Simulation summary

Calculations on a neutral tungsten vacancy in NbO4W in I41md, tetragonal (36-atom cell) with DFT-HSE06 yield a density of states within about 0.4 eV of the Fermi level of 0.191 states/eV per atom.

With r2SCAN+SOC, we obtain for a neutral germanium vacancy (4-fold site) in Ge3HfLa2Rh4 in P-4m2, tetragonal (30-atom cell) a density of states within about 0.4 eV of the Fermi level of 0.519 states/eV per atom.

With DFT-PBEsol, we obtain for the (100) surface of CoFePd2 in I4/mmm, tetragonal (7.5 Å film) a mean distance to the nearest neighbour of 2.513 Å, a distance between the film's outermost nuclei of 5.650 Å and a shortest distance between two atoms of 2.451 Å.

Calculations on a substitutional yttrium impurity at the strontium site in AlO6Sr2Ti in Fm-3m, cubic (1 in 8) with v2-sregTM yield a density of states within about 0.4 eV of the Fermi level of 0.379 states/eV per atom.

Calculations on a substitutional molybdenum impurity at the titanium site in InPt9Ti2 in P4/mmm, tetragonal (1 in 4) with DFT-HSE06 yield a density of states within about 0.4 eV of the Fermi level of 0.307 states/eV per atom, a spin polarisation near the Fermi level of 14.80 %, a net spin moment of the cell of 0.895 μB and a largest spin moment on one atom of 0.824 μB.

With PET-MAD-S 1.6 (machine-learned potential), we obtain for ordered Hf0.25Zr0.5Ti0.25N in C2/m, monoclinic a volume of 11 Å³ per atom.

Calculations on ordered Y3Mg0.5Zn1.5Ga in Cm, monoclinic with DFT-r2SCAN yield a mean distance from Zn to its 14 nearest neighbours of 3.319 Å and a mean distance from Mg to its 14 nearest neighbours of 3.310 Å.

Calculations on a substitutional nitrogen impurity at the oxygen site (site 1 of 2) in F4KNaO2W in P4/nmm, tetragonal (25% N) with r2SCAN+D3(BJ) yield a net spin moment of the cell of 1 μB and a largest spin moment on one atom of 0.523 μB.